Calculated properties

When SiF2I2 adsorbed on the (010) surface of NiSi with mixed Ni/Si termination (lattice parameters b < a < c) is calculated with rev-vdW-DF2, the nearest surface Ni distance from adsorbate I is 2.71 Å, the F-Si bond length of the adsorbed species is 1.59 Å and the d_max(Si-I) within the adsorbate is 2.50 Å. We ran RPBE on rescaled r²SCAN geometries on the Ru-C pair (Ru on Cu's site and interstitial C) in CuAl2 (space group I4/mcm) (θ phase structure, 96-site supercell) (remark: not checked against measurements; only an order of magnitude, with no vibrational entropy) and found that its log10 of the equilibrium association constant K = [XY]/([X][Y]) in dilute solution at 100 °C (pair and free-solute concentrations per host atom) is 3.0 and its log10 of the equilibrium association constant K = [XY]/([X][Y]) in dilute solution at 400 °C (pair and free-solute concentrations per host atom) is 2.3. We ran r²SCAN on r²SCAN+rVV10 geometries on a C atom (bonded to O and 2 C) of intact adsorbed acetone on pristine (101) facet of anatase TiO2 (coverage = 0.86/nm2) and found that its ground-state Bader charge of C is 0.96 e. We ran harmonic transition-state theory on RPBE//rev-vdW-DF2 on the reaction Pt(CH3)2(CO)2* + H* → Pt(CH3)(CO)2* + CH4* on Pt(111) (remark: a ligand is bound by another atom than usual) and found that its log₁₀(k_−1/s⁻¹), reverse step, per site with θ = 1 for each reacting adsorbate, T = 300 °C is 1.1. We ran RPBE on a single Ni adatom on Ti(0001) under 1.5% of biaxial tension (remark: the same calculation in r2SCAN+rVV10 missed its lab check on metal adatoms; the adatom is metastable, as it's lower once it enters or rearranges the surface) and found that its energy of adsorption from the free atom (negative for stable adsorption) is -4.358 eV. We ran optB88-vdW//rev-vdW-DF2 on CH3CH(CH3)OH adsorbed on Ir(111) precovered with 3.1 acac per nm² (1.61 nm² cell, acac: acetylacetonate) (remark: the same calculation in rev-vdW-DF2 missed its lab check on clean surfaces; the layer has a lower arrangement that the search missed; the search may have missed a lower arrangement of the layer) and found that its adsorption energy ΔE_ads (exothermic negative) is -0.55 eV. When Ni in an interstitial position in O4SiZr (space group #141) is calculated with HSE06 hybrid DFT (remark: a lower state may be missing; less sure for a partly filled d or f shell; the host's gap may be too narrow; this method missed its lab check), the (+3/+2) level relative to the valence band maximum is 0.31 eV, the (+3/+2) level's depth below the conduction band minimum is 6.15 eV, the (+2/+1) level relative to the valence band maximum is 3.42 eV, the (+2/+1) level's depth below the conduction band minimum is 3.04 eV, the (+1/0) level relative to the valence band maximum is 5.07 eV and the (+1/0) level's depth below the conduction band minimum is 1.39 eV. When gaseous SiF3(NH2) (name: aminotrifluorosilane) is calculated with binary-encounter-Bethe (BEB) theory on G0W0 levels//ωB97X-D3(BJ) (remark: not checked against measurements), the total electron impact ionisation cross-section at 12 eV is 0.0296 Å², the total electron impact ionisation cross-section at 15 eV is 0.260 Å², the total electron impact ionisation cross-section at 20 eV is 1.30 Å², the total electron impact ionisation cross-section at 30 eV is 3.84 Å², the total electron impact ionisation cross-section at 50 eV is 6.57 Å² and the total electron impact ionisation cross-section at 70 eV is 7.65 Å². We ran r²SCAN+rVV10 on a top Ca atom (originally bonded to 7 F) carrying 1 Me2amd (the surface has 1 F fewer; Me2amd = N,N'-dimethylacetamidinate) on CaF2(111) (1.52 nm² cell) and found that its q_Bader(Ca) is 1.69 e, its net Bader charge of all ligands is -0.79 e, its displacement of the Ca atom toward the vacuum is 0.10 Å, its shortest surface bond of the Ca atom is 2.32 Å and its residual coordination number of the Ca atom to the surface is 6. When fluorite PtAl2(110) under a thin melt-quenched TiN layer (45×10¹⁴ atoms/cm² in the layer, 2-sample average, 148 Å² lateral cell) is calculated with PBEsol with spin–orbit coupling + Boltzmann transport (remark: the same calculation in r2SCAN missed its lab check on pure metals; a learned potential made the layer; so thin a layer can crystallize, which makes the result depend on the cell), the drift-momentum loss fraction 1 − p on electron scattering (specular = 0) is 0.878, the resistivity increase due to surface scattering times film thickness, per surface, for thick films, averaged over the direction of current flow is 13.55 μΩ cm nm, the dρ/d(1/t) per surface in the thick-film limit, J ∥ [1-10] is 14.06 μΩ cm nm and the dρ/d(1/t) per surface in the thick-film limit, J ∥ [001] is 13.04 μΩ cm nm. When Mg on Ga's site next to Se on As's site in zinc-blende GaAs (space group F-43m) (in its lowest form at each charge) is calculated with HSE06 hybrid DFT, the relaxation volume ΔV_rel of the 0 charge state is 8.6 Å^3, the slope of the defect formation energy versus biaxial strain in the (001) plane (tensile positive) for charge state 0 is -45 meV/%, the minimum ∂E_form/∂ε over orientations, uniaxial tension along [110] with lateral relaxation, charge state 0 is -25 meV/% and the strain derivative of the defect formation energy for uniaxial stress along [110] (tensile strain positive), charge state 0, maximum over defect orientations is -19 meV/%. When Hf on Ga's site in Ga3AlP4 (space group P-43m) (an ordered alloy) is calculated with DD-RSH-CAM (remark: a further charge may be stable; this method missed its lab check), the most positive thermodynamically stable charge state is 1 e and the minimum stable charge state is 0.00 e. When an H atom (of a hydroxyl; nearest O at 0.987 and 1.68 Å; its O has Ga at 1.84 Å (which has 4 O), Zn at 2.03 Å (4 O)) at interstitial H (charge +1; as a hydroxyl; nearest metals Zn at 2.3 Å, Zn at 2.4 Å, Zn at 2.4 Å, Ga at 2.6 Å and Zn at 3.1 Å) in amorphous gallium zinc oxide with an atomic Ga:Zn ratio of 1:5 is calculated with r2SCAN meta-GGA (remark: such values missed their lab check, which had only other elements; a learned potential made the glass; includes a lasting rearrangement of the glass), the ²H QCC (C_Q) is 0.223 MHz and the ηQ is 0.09. When an In atom (bonded to 5 O; 2.64 Å from the defect) at an O vacancy holding one H (charge -1; as H on metal; the missing O was bonded to 3 In and 1 Ga; nearest metals Ga at 1.9 Å, In at 2.4 Å, In at 2.6 Å, In at 2.7 Å and In at 3.1 Å) in amorphous In-Ga oxide (In:Ga = 1:1) is calculated with LAK on r²SCAN geometries (remark: such values missed their lab check, which had only other elements; a learned potential made the glass; it may ionize in a larger cell; metals trap two of the electrons, and in HSE06 such forms are almost never as stable as charge +1; includes a lasting rearrangement of the glass), the C_Q(¹¹⁵In) is 124 MHz. We ran rev-vdW-DF2 on the band of the bend of NH bonded to Mo and N (mixed with the rock of NH2 bonded to N; the higher in wavenumber of 2 such; one mode per cell) at the reacting site after the step O-MoCl4* + N2H4 → O-MoCl3(NHNH2)* + HCl (earlier: MoCl5 binds at O-H and loses Cl as HCl) on α-cristobalite SiO2(101) with a single-silanol density of 4.9 nm⁻² (A_cell = 1.6 nm²) (remark: such values missed their lab check in r2SCAN+rVV10; the product may have lower forms) and found that its band position (harmonic approximation) is 1445 cm-1. We ran RPBE on r²SCAN geometries on substitutional Ga on the Ta site in NTa (space group #189) (most stable of the symmetry-inequivalent sites) (remark: not checked against measurements; may not be converged with the cell's size) and found that its defect formation energy of dissolved Ga, chemical potentials fixed by bulk Ga and bulk Ta is 3.06 eV. We ran RPBE on r²SCAN geometries on substitutional Mo on the Si site in IrSi (space group #62) (remark: not checked against measurements) and found that its defect formation energy of dissolved Mo, chemical potentials fixed by bulk Mo and bulk Si is 2.31 eV. When substitutional Pd on the Zr site in monoclinic O2Zr (space group #14) (M_tot = 1 μ_B at q = -1, M_tot = 0 μ_B at q = -2, metastable state at q = -1) is calculated with r2SCAN meta-GGA (remark: the carrier changes its orbital on the way; the host also self-traps holes; such barriers missed their lab check, and real ones can be far lower), the Marcus barrier for hole capture in charge state -2 is 0.01 eV. We ran r²SCAN+rVV10 on a surface Ti atom (bonded to 5 N, and to N of the adsorbate; level with the adsorbate-free surface's top heavy atom; one of 3 alike) beside the adsorbed product of the step ZrCp(NMe2)3 → Zr(C5H5)(NMe2)2* + NMe2* on pristine TiN (100) facet (coverage = 0.86/nm2) (remark: the program warned about the relaxation's electronic state; the product may have lower forms) and found that its shortest Ti–N bond is 2.09 Å, its d_max(Ti–N) is 2.16 Å and its r(Ti_surf–N_ads) is 2.27 Å. When Nb diffusing by the vacancy mechanism in Si2Ti (space group #63) (on the Ti site, paired with a V_Ti, axes a < c < b) is calculated with optB86b-vdW on r²SCAN geometries (remark: not checked against measurements), the vacancy–solute binding energy, positive for attraction is 0.13 eV. When wurtzite GaN with Mg on 8.33% of the cation sites and Zr on 8.33% of the cation sites ((0001) film at -2% biaxial strain, one quasi-random Ga40Mg4Zr4N48 cell, uniform polarization reversal through the layered hexagonal structure) is calculated with r²SCAN+rVV10 (remark: not checked against measurements), the ΔEsw (switching barrier) is 543.4 meV per formula unit, the energy difference between the reversed and initial states at fixed dopant positions is 4.1 meV per formula unit and the ½ΔP on switching, c-axis component is 135.3 μC cm⁻². We ran LC-ωPBE-D3(BJ)/SMD//B3LYP-D4 on the Si(NH2)2(OH)-N(SiH3)2 + 2 HF reaction in water (Si–N cleavage, silicon nitride cluster model) (with 3 extra waters treated explicitly, 1 mol L⁻¹ preassembled etchant, via an associative path other than the lowest path identified) (remark: this method missed its lab check; the vibrations don't confirm a saddle; ωB97M-V's Si-N barriers are far below those from measured etch rates) and found that its ΔG‡ at 25 °C (maximum rise in G from the reactants or any prior minimum) is 82.4 kJ mol⁻¹. We ran DFT-LDA on calcium- and silicon-codoped wurtzite AlN, with 16.7% and 16.7% of cation sites occupied, respectively ((0001) thin film, +2% epitaxial strain, one Al32Ca8Si8N48 SQS supercell, lowest unconstrained path found for ferroelectric switching of 48 f.u.) (remark: not checked against measurements) and found that its ΔEsw (switching barrier) is 61.4 meV per formula unit. When an As dangling bond (backed by two Ga and one As) with added F near the interface of Al2O3 on As-terminated GaAs(001) (interface 2: GaAs(001)/Al2O3, lower GaAs face, As termination, 1.2 Å into GaAs) is calculated with HISS (remark: one site in one model; the site was built around H, so may be tight; a lower structure may be missing; the passivant doesn't stay bonded at the defect; the defect moves or rebonds away from this site; its depth differs with its charge; not checked against measurements), the F binding energy Eb (free-atom reference, positive if bound, EF at GaAs midgap) is 4.33 eV and the BE w.r.t. free F atom (positive = bound, EF at GaAs CB edge) is 5.14 eV.